Calculated properties

crystal; space group; case; theory; remark; result
diamond cubic elemental silicon; -; substitutional carbon atom paired with chromium in an interstitial position, spin-polarized, total moment 5 μB at charge state +1 and 4 μB at charge state 0, not the lowest-energy structure but a metastable one at charge state 0; HSE06; "the pair isn't bound at some charges; a lower electronic state isn't ruled out"; "transition level above valence band (+1/0) 1.04 eV; transition level below conduction band (+1/0) 0.10 eV"
Al₇BN₈; Cm; cadmium substitutional on aluminum, ordered alloy, Wyckoff position 4b, coordinated by 4 N at an average distance of 1.90 Å; DD-RSH-CAM; "a charge may not be stable; the carriers may be the host's own; this method missed its lab check"; "transition level above valence band (-1/-3) 5.66 eV; transition level below conduction band (-1/-3) 0.24 eV"
ordered Mg₀.₂₅Zn₀.₇₅Se; P-43m; silicon substitutional on selenium, chemically ordered alloy; DD-RSH-CAM; -; "transition level above valence band (+4/+2) 0.96 eV; transition level below conduction band (+4/+2) 2.41 eV; transition level above valence band (0/-1) 1.86 eV; transition level below conduction band (0/-1) 1.51 eV; transition level above valence band (-1/-2) 2.95 eV; transition level below conduction band (-1/-2) 0.42 eV"
ordered AlSb₀.₁₂₅As₀.₈₇₅; F-43m; niobium substitutional on aluminum, site 16e of an ordered alloy, 4 As neighbours, ⟨d⟩ = 2.48 Å; r²SCAN with HSE06 band edges; "less sure for a partly filled d or f shell; a charge may not be stable"; "transition level above valence band (+2/+1) 0.05 eV; transition level below conduction band (+2/+1) 1.60 eV"